At the GGA-PBE level, substitutional zinc on the indium site (4-fold site) in In$_2$CS (space group R3m) (1 in 14) (remark: doubtful: the moment doesn't fit the electron count, so bands are partly filled on this k-mesh) shows a net spin magnetic moment per cell of 0.519 μB and a highest spin moment of any atom of 0.029 μB.

According to GGA-PBE, substitutional titanium on the niobium site in Li$_2$TaNbO$_6$ (space group R3) (1 in 4) has a net spin magnetic moment per cell of 0.999 μB and a highest spin moment of any atom of 0.095 μB.

At the r²SCAN+rVV10 level, neutral interstitial hydrogen in tungsten trioxide (space group P4/nmm) (32-atom cell) shows a net spin magnetic moment per cell of 1 μB and a highest spin moment of any atom of 0.378 μB.

At the DFT-LDA level, substitutional indium on the germanium site in a sheet of germanium diselenide (1 in 12) (remark: doubtful) shows a net spin magnetic moment per cell of 0.026 μB and a highest spin moment of any atom of 0.002 μB.

According to GGA-PBEsol, substitutional bismuth on the cadmium site in ordered Zn$_{0.5}$Cd$_{0.5}$Te (space group P$\bar{4}$m2) (25% Bi) (remark: doubtful) has a net spin magnetic moment per cell of 0.341 μB and a highest spin moment of any atom of 0.098 μB.

At the HSE06 hybrid DFT level, a neutral vacancy on the silicon sublattice in ordered Ge$_{0.75}$Si$_{0.25}$ (space group P3m1) (36-atom cell) shows a net spin magnetic moment per cell of 0.000 μB and a highest spin moment of any atom of 0.000 μB.

According to GGA-PBE, a neutral Mg vacancy in MgO (space group Fm-3m) (54-atom cell) has a net spin magnetic moment per cell of 1.996 μB and a highest spin moment of any atom of 0.161 μB.

According to DFT-LDA, P substituting for O (next to 2 Al and 2 Lu) in LuAlO3 (space group R32) (16.7% P) has a net spin magnetic moment per cell of 1 μB and a highest spin moment of any atom of 0.322 μB.

According to PW91, substitutional nitrogen on the oxygen site (site 2 of 4) in K$_5$NaSb$_2$O$_8$ (space group P2) (6.25% N) has a net spin magnetic moment per cell of 1 μB and a highest spin moment of any atom of 0.896 μB.

According to r²SCAN+D3(BJ), P substituting for Te (site 3 of 3) in BiSb3Se3Te3 (space group Cm) (1 in 9) (remark: doubtful: the moment doesn't fit the electron count, so bands are partly filled on this k-mesh) has a net spin magnetic moment per cell of 0.752 μB and a highest spin moment of any atom of 0.056 μB.

At the r²SCAN+D3(BJ) level, substitutional indium on the tin site in t-barium tetrafluorostannate (1 in 4) shows a net spin magnetic moment per cell of 0.999 μB and a highest spin moment of any atom of 0.402 μB.

At the PW91 level, substitutional bismuth on the cadmium site (site 2 of 2) in CdAlGaS$_4$ (space group P2) (1 in 4) (remark: doubtful) shows a net spin magnetic moment per cell of 0.175 μB and a highest spin moment of any atom of 0.043 μB.

According to GGA-PBEsol, substitutional hafnium on the lanthanum site (site 3 of 3) in La$_3$ScO$_6$ (space group R3) (1 in 9) has a net spin magnetic moment per cell of 1 μB and a highest spin moment of any atom of 0.088 μB.

At the GGA-PBEsol level, substitutional nickel on the aluminum site in CuPt-ordered Ga$_{0.5}$Al$_{0.5}$As (space group R3m) (1 in 7) (remark: doubtful: the moment doesn't fit the electron count, so bands are partly filled on this k-mesh) shows a net spin magnetic moment per cell of 2.251 μB and a highest spin moment of any atom of 0.858 μB.

At the GGA-PBE level, substitutional nitrogen on the oxygen site (next to 2 Hf and 1 Sn) in HfSnO$_4$ (space group Cmmm) (under -0.8% of biaxial strain in the (010) plane ({110} on the underlying tetragonal axes), 6.25% N) shows a net spin magnetic moment per cell of 1 μB and a highest spin moment of any atom of 0.688 μB.

At the DFT-LDA level, substitutional mercury on the aluminum site (site 2 of 3) in In$_2$GaAl$_3$N$_6$ (space group P3m1) (1 in 9) (remark: doubtful) shows a net spin magnetic moment per cell of 0.414 μB and a highest spin moment of any atom of 0.030 μB.

According to r²SCAN+rVV10, a neutral vacancy on the zirconium sublattice in ordered Hf$_{0.5}$Zr$_{0.5}$O$_2$ (space group P2$_1$/c) (36-atom cell) has a net spin magnetic moment per cell of 3.997 μB and a highest spin moment of any atom of 0.516 μB.

At the PBE+D3(BJ) level, substitutional aluminum on the zinc site (site 1 of 2) in CdZn$_2$Te$_3$ (space group P6$_3$mc) (1 in 12) (remark: doubtful) shows a net spin magnetic moment per cell of 0.106 μB and a highest spin moment of any atom of 0.030 μB.

According to r2SCAN meta-GGA, substitutional nitrogen on the oxygen site (next to 2 Ta) in TaNbO$_5$ (space group Pmn2$_1$) (10% N) has a net spin magnetic moment per cell of 1 μB and a highest spin moment of any atom of 0.663 μB.

According to AM05, a neutral vacancy on the lithium sublattice (site 1 of 2) in lithium orthogermanate (space group Cmcm) (36-atom cell) has a net spin magnetic moment per cell of 1 μB and a highest spin moment of any atom of 0.157 μB.

According to GGA-PBE, a neutral vacancy on the germanium sublattice in ordered Ge$_{1.5}$Si$_{1.5}$N$_4$ (space group R3) (28-atom cell) has a net spin magnetic moment per cell of 4 μB and a highest spin moment of any atom of 0.507 μB.

At the PBE+D3 level, a neutral F vacancy in BaZnBO3F (space group P-6) (28-atom cell) (remark: doubtful) shows a net spin magnetic moment per cell of 0.000 μB and a highest spin moment of any atom of 0.000 μB.

At the GGA-PBEsol level, a neutral palladium-on-cobalt antisite in CoPd$_3$ (space group Pm$\bar{3}$m) (32-atom cell) (remark: doubtful) shows a net spin magnetic moment per cell of 22.59 μB.

At the GGA-PBEsol level, substitutional silicon on the antimony site in a sheet of BiSbTe$_3$ (under +0.8% of biaxial strain in its plane, 25% Si) (remark: doubtful: the moment doesn't fit the electron count, so bands are partly filled on this k-mesh) shows a net spin magnetic moment per cell of 0.778 μB and a highest spin moment of any atom of 0.102 μB.

At the PBE+rVV10L level, substitutional chlorine on the oxygen site (4-fold site) in M'-yttrium tantalate (1 in 16) shows a net spin magnetic moment per cell of 1 μB and a highest spin moment of any atom of 0.445 μB.

According to HSE06 hybrid DFT, substitutional chlorine on the tellurium site (site 2 of 4) in ordered In$_{0.25}$Ga$_{0.75}$Te (space group P3m1) (25% Cl) (remark: doubtful) has a net spin magnetic moment per cell of 0.250 μB and a highest spin moment of any atom of 0.065 μB.

At the HSE06 hybrid DFT level, substitutional arsenic on the selenium site in Sn$_3$S$_4$Se$_2$ (space group P$\bar{3}$m1) (1 in 8) (remark: doubtful) shows a net spin magnetic moment per cell of 1 μB.

According to optB88-vdW, Se substituting for I in CsKHI (space group P4mm) (1 in 8) has a net spin magnetic moment per cell of 1 μB and a highest spin moment of any atom of 0.304 μB.

At the DFT-LDA level, substitutional gallium on the silicon site (site 2 of 2) in α-silicon nitride (space group P31c) (1 in 12) (remark: doubtful) shows a net spin magnetic moment per cell of 0.436 μB and a highest spin moment of any atom of 0.091 μB.

According to PBE+D3(BJ), a neutral Te antisite on the Ga site (site 4 of 4) in trigonal Ga₄TeSeS₂ (space group P3m1, #156) (supercell size: 32 atoms) (remark: doubtful: the moment doesn't fit the electron count, so bands are partly filled on this k-mesh) has a net spin magnetic moment per cell of 0.556 μB and a highest spin moment of any atom of 0.087 μB.

At the r²SCAN+rVV10 level, substitutional aluminum on the nickel site in ilmenite-type nickel titanate (1 in 8) shows a net spin magnetic moment per cell of 13 μB and a highest spin moment of any atom of 1.583 μB.

At the DFT-LDA level, substitutional nitrogen on the oxygen site (4-fold site) in H$_2$FeSO$_5$ (space group C2/c) (1 in 20) shows a net spin magnetic moment per cell of 12.99 μB and a highest spin moment of any atom of 3.574 μB.